Simulation summary

Calculations on defect complex of an oxygen vacancy and an added hydrogen atom near the a-Al2O3/a-In3GaZn2O8 heterointerface (5.2 Å into the amorphous Al2O3 from interface 1) with HSE06 (remark: one site in one model; a nearby site is lower; a lower state of another sort isn't counted; a lower structure may be missing; the passivant doesn't stay bonded at the defect; binding against interstitial H probably comes from the glass's unlike sites, not an attraction; includes a wider rearrangement of the stack; not checked against measurements) yield an energy to release H to an interstitial site 5.8 Å into amorphous Al2O3, Fermi level at mid-gap of amorphous In3GaZn2O8 of 1.00 eV.

With HSE06, we obtain for a near-interfacial germanium vacancy in a SiO2/Si0.75Ge0.25 heterostructure ((001) orientation, Si0.75Ge0.25 strained to match Si) (7.7 Å into the Si0.75Ge0.25 from interface 1, at a site bonded to 1 Ge + 3 Si, Fermi level at the VBM of Si0.75Ge0.25, against Ge) (remark: one site in one model; not checked against measurements) a formation energy for a defect charge of +1 of 3.86 eV and a formation energy for a defect charge of 0 of 3.85 eV.

With B2GP-PLYP-D3(BJ)//ωB97X-D3(BJ), we obtain for the gas-phase dissociative ionization e⁻ + ZnEt(CF3) → Zn(CF3) + C2H5⁺ + 2 e⁻ (remark: not checked against measurements) a thermochemical threshold at 0 K of 10.94 eV.

Calculations on the gas-phase dissociative ionization e⁻ + SiCl2(OtBu) → SiCl2 + OtBu⁺ (rearranged) + 2 e⁻ with r²SCAN-D4//ωB97X-D3(BJ) (remark: not checked against measurements) yield a thermochemical threshold at 0 K of 9.15 eV.

With ωB97M-V//ωB97X-D3(BJ), we obtain for gaseous CH2FCl (name: chlorofluoromethane) a cation relaxation energy (E_relaxed − E_neutral geometry) of -0.12 eV.

With rev-vdW-DF2, we obtain for monolayer H-MoTe2 on a polar monolayer of α-In2Se3-type Ga2S3 (1×1 on 1×1 cells, the polar layer strained to fit, the polar layer's dipole away from H-MoTe2, which lies on its sixfold side) (remark: not checked against measurements) a valence-band maximum (VBM) vs. vacuum above the slab of -5.108 eV and a conduction band edge with respect to the vacuum level above the slab of -4.837 eV.

With ωB97X-D3(BJ), we obtain for gaseous RhCp(chd) (name: (1,3-cyclohexadiene)(cyclopentadienyl)rhodium) a Hirshfeld charge on Rh of 0.33 e, a Hirshfeld (stockholder) charge of coordinated cyclopentadienyl of -0.15 e and a Hirshfeld charge on the 1,3-cyclohexadiene ligand of -0.18 e.

Calculations on 1,2,4-triazole adsorbed on Si(100)-(2×1), with one H on each dimer atom (coverage 0.85 per nm², intact) with RPBE-D3//r²SCAN+rVV10 (remark: not checked against measurements) yield an adsorbate binding energy Eb (more negative = stronger binding) of -0.23 eV.

Calculations on the electron-induced dipolar dissociation of gaseous AsHCl2 into H⁻ and AsCl2⁺ with r²SCAN-D4//ωB97X-D3(BJ) (remark: not checked against measurements) yield a thermochemical threshold at 0 K of 10.64 eV.

With PBEsol, we obtain for the band of the O-H stretch of OH bonded to Hf (one mode per cell) at the reacting site before the step O-H* + ZnEt2 → O-ZnEt* + C2H6 on hydroxylated monoclinic HfO2(-111) with terminal and bridging OH densities of 2.3 and 2.3 nm⁻² respectively (1.3 nm² cell) (remark: not checked against measurements) an IR intensity per cell with the field normal to the surface of 11 km/mol.

With LAK on r²SCAN geometries, we obtain for an O atom (bonded to 1 In and 2 Zn; 2.79 Å from the defect) at an O vacancy (charge 0; the missing O was bonded to 2 Ga and 1 Zn; nearest metals Ga at 2.1 Å, Ga at 2.4 Å, Zn at 2.6 Å, In at 3.6 Å and In at 3.6 Å) in low-density a-InGaZnO4 (ρ = 4.75 g/cm³) (remark: such values missed their lab check; a learned potential made the glass) a ¹⁷O C_Q of 4.49 MHz.

Calculations on a surface Cu atom (bonded to 9 Cu, and to C and Ru of the adsorbate; 0.1 Å above the adsorbate-free surface's top heavy atom; one of 2 alike) beside reacted tricarbonyl(1,3-cyclohexadiene)ruthenium (split into C8H8O2Ru (on Cu) and CO (on Cu)) on bare Cu(111) (coverage 1.14 per nm²) with r²SCAN on r²SCAN+rVV10 geometries (remark: other products may be lower) yield a Bader charge on Cu in the ground state of 0.07 e, a final-state Bader charge of Cu, including the core-hole charge of 0.58 e and a range of initial-state Cu 2p3/2 core-level shifts among like atoms (max − min) of 0.07 eV.

Calculations on the Si adatom on Rh-terminated Pnma Rh2Si(100) (ideal cut, lowest-energy termination) with r2SCAN (remark: not checked against measurements) yield a hTST prefactor for jumps across [010] of 35 THz and a TS imaginary frequency, magnitude, across [010] of 1.4 THz.

With r²SCAN + defect scattering theory, we obtain for Al_{Ca} in cubic CaAl2 [Fd-3m] (remark: not checked against measurements) a Δρ0/c in the dilute limit of 5.82 μΩ cm per at.%.

Calculations on Al(CH3)BrCl adsorbed on Al-terminated Al3Ta(110) with rev-vdW-DF2 (remark: this method missed its lab check) yield an adsorption energy ΔE_ads (exothermic negative) of -2.05 eV and a formation energy relative to Al(s), HBr(g), CH4(g), HCl(g) and H2(g) of -3.57 eV.

Calculations on the surface dissociation step SiCl3CH3* + * → SiCl2CH3* + Cl* on Co/Si-terminated CoSi(100) with harmonic transition-state theory on rev-vdW-DF2 (remark: this method missed its lab check on barriers; an adsorbed state has a lower form, perhaps behind a barrier; DFT didn't follow the whole path) yield a log10 of the forward rate coefficient in s⁻¹ at 200 °C of 9.3, a log10 of the forward rate coefficient in s⁻¹ at 300 °C of 9.8 and a log10 of the forward rate coefficient in s⁻¹ at 400 °C of 10.2.

With harmonic transition-state theory on rev-vdW-DF2, we obtain for CHCHC(ads) → CHC(ads) + CH(ads) on mixed-terminated (Hf/N) HfN(100) (remark: this method missed its lab check on barriers; the program warned about an electronic state) a log10 of the forward rate coefficient in s⁻¹ at 200 °C of -6.2, a log10 of the forward rate coefficient in s⁻¹ at 300 °C of -2.7, a log10 of the forward rate coefficient in s⁻¹ at 400 °C of -0.3 and a log10 of the backward rate constant in site⁻¹ s⁻¹ at 300 °C and unit coverages of 4.4.

Calculations on the gas-phase dissociative electron attachment e⁻ + (CH2SiH2)2 → C2H7Si2⁻ (SMILES [CH]1[SiH2]C[SiH2]1) + H (parent molecule: 1,3-disilacyclobutane) with PBE0-D3(BJ)//ωB97X-D3(BJ) (remark: not checked against measurements) yield a thermochemical threshold at 0 K of 2.35 eV.

With r2SCAN, we obtain for AlN [P63mc] (wurtzite structure, in shear on (0001) along [1-100], other stresses relaxed) a d(Al–N) of the most stretched bond at shear strain γ = 17.5% of 1.941 Å, a d(Al–N) of the most stretched bond at shear strain γ = 21% of 1.953 Å, a d(Al–N) of the most stretched bond at shear strain γ = 24.5% of 1.964 Å, a d(Al–N) of the most stretched bond at shear strain γ = 28% of 1.968 Å, a d(Al–N) of the most stretched bond at shear strain γ = 31.5% of 1.968 Å and a d(Al–N) of the most stretched bond at shear strain γ = 35% of 1.948 Å.

Calculations on the reaction HfCp2Cl2 → Hf(C5H5)2Cl* + Cl* (HfCp2Cl2 = dichlorobis(cyclopentadienyl)hafnium) at a full inhibitor layer of bis(dimethylamino)dimethylsilane (bound by SiMe2(NMe2)2 → SiC6H17N2* + ½ H2; 1.9 per nm²), less one molecule per cell, on bare Ru(0001) surface (1.57 nm² cell) with rev-vdW-DF2//r²SCAN+rVV10 (remark: not checked against measurements) yield a reaction energy from the separated reactants to the adsorbed products of -0.65 eV.

With transition-state theory on rev-vdW-DF2//r²SCAN+rVV10, we obtain for the reaction O-H* + MoO2Br2 → O-MoOBr2(OH)* on β-Si3N4(0001) surface terminated with 6.0 OH nm⁻² and 6.0 NH nm⁻² (1.50 nm² cell, gas at 10 Pa) (remark: this method missed its lab check on sticking probabilities; a lower path may exist; the product can fall back, so it assumes a further step that takes 1 s; the slab has a lower form; with estimated vibrations) a base-10 logarithm of the per-site net rate in s⁻¹ at 150 °C, assuming no competing reactions of -8.6, a base-10 logarithm of the per-site net rate in s⁻¹ at 250 °C, assuming no competing reactions of -9.5, a base-10 logarithm of the per-site net rate in s⁻¹ at 350 °C, assuming no competing reactions of -10.2 and a base-10 logarithm of the per-site net rate in s⁻¹ at 450 °C, assuming no competing reactions of -10.6.

With r²SCAN on r²SCAN+rVV10 geometries, we obtain for a Si atom (in Cl2Si; bonded to 2 Cl, and to 2 Ru of the surface) of reacted SiHCl3 (split into Cl2Si (on Ru), H (on Ru) and Cl (on Al and Ru)) on bare RuAl(110) (coverage 1.00 per nm²) (remark: other products may be lower) a Bader charge on Si in the ground state of 1.69 e, a final-state Bader charge of Si, including the core-hole charge of 0.77 e and a Bader electrons gained by the adsorbate upon core-hole creation (overestimates the charge transfer) of 1.47.

Calculations on the ligand transfer F* + Si(CH3)4 → CH3* + SiF(CH3)3, which hands CH3 to a top Zr atom (originally bonded to 5 F and 3 O) on fluorinated (-111) facet of m-ZrO2 carrying 18.0 F per square nanometre (1.33 nm² cell) with HSE06-D3(BJ)//r²SCAN+rVV10 (remark: not checked against measurements; other bonds change too; the product has a lower form; the starting site has a lower form; the surface is metastable, as it has a lower form) yield an overall reaction energy, separated reactants to separated products of 1.15 eV and a desorption energy of the volatile product of 1.13 eV.

Calculations on the reaction WCl5 → WCl4* + Cl* (with one of the surface's O pulled off it and onto the W, so that the unit has no bond to the surface) on Cu2O(100) with 5.6 bridging OH per 100 Å² (model for the native oxide on copper) (1.43 nm² cell) with r²SCAN+rVV10 (remark: this method missed its lab check on barriers; a lower path may exist) yield a transition-state energy relative to the separated reactants of -1.88 eV.

With optB88-vdW//rev-vdW-DF2, we obtain for the surface reaction CHC(ads) + O(ads) → C2(ads) + OH(ads) on Mo(321) (remark: the same calculation in rev-vdW-DF2 missed its lab check) an activation energy Ea (reference: reactants adsorbed separately) of 1.58 eV.

Calculations on an isolated Li⁰–Rh⁰ atom pair (lowest electronic state found, classical scattering by the repulsive part of the potential, by centre-of-mass energy) with scalar-relativistic CCSD(T) (remark: not checked against measurements) yield a transport cross-section σtr at E = 100 eV of 1.86 Å², a transport cross-section σtr at E = 300 eV of 1.00 Å², a transport cross-section σtr at E = 1000 eV of 0.444 Å² and a transport cross-section σtr at E = 3000 eV of 0.175 Å².

Calculations on B3-type GaN with cation-site occupancies of 8.33% Zn and 8.33% Hf (stress-free, one quasi-random Ga40Zn4Hf4N48 cell) with HSE06 on r²SCAN+rVV10 geometries (remark: not checked against measurements) yield a relative energy (wurtzite phase = 0) of 14.4 meV per formula unit.

With ωB97X-D3(BJ), we obtain for gaseous Te(NH2)2 (name: diamidotellurium) a ZPVE of 1.419 eV, a min. harmonic vib. freq. of 216 1/cm and a harmonic wavenumber of the highest-frequency mode of 3679 1/cm.

Calculations on the gas-phase oxidative addition Rh(EtCp) + HCl → RhH(EtCp)Cl with PBE0-D3(BJ)//ωB97X-D3(BJ) (remark: the same calculation in ωB97M-V missed its lab check on transition metals' reaction enthalpies) yield a reaction enthalpy ΔHr (298 K) of -202.2 kJ/mol.

With HSE06-D3(BJ)//r²SCAN+rVV10, we obtain for the reaction [C4H9O3P]H* + MoOCl4 → [C4H9O3P]MoOCl3* + HCl at a full inhibitor layer of butylphosphonic acid (bound by BuPO3H2 + OH* → PC4H10O3* + H2O; 5.4 per nm²), less one molecule per cell, on amorphous Al2O3 with 7.2 OH per nm² (1.11 nm² cell) (remark: not checked against measurements; one patch of a glass that a learned potential made; the reference layer relaxed to a lower form; the slab has a lower form) a transition-state energy relative to the separated reactants of 0.33 eV and an activation barrier from the adsorbed state of 1.37 eV.

Calculations on interstitial O in amorphous In-Ga-Zn oxide (In:Ga:Zn = 2:1:2) (at a site where it rests at charge 0 as a peroxide ion, with O bonded to Ga at 1.93 Å, In at 2.32 Å, In at 2.50 Å, and O bonded to Ga at 1.99 Å, Zn at 2.05 Å, Fermi level at the conduction band minimum, against ½O2) with HISS (remark: a learned potential made the glass; not checked against measurements, and a related check on crystals missed; one site in one model) yield an energy of formation for charge state 0 of 0.76 eV.

With r²SCAN+rVV10//rev-vdW-DF2, we obtain for solid Al(iPr-guan)2Cl (molecular crystal, space group P21/c, 4 formula units per primitive cell) (remark: the same calculation in rev-vdW-DF2 missed its lab check on differences between like compounds) an E_sub (no ZPE or thermal corrections) of 150.6 kJ/mol and a ΔH_subl at 298 K (est., static energy less 2RT) of 145.7 kJ/mol.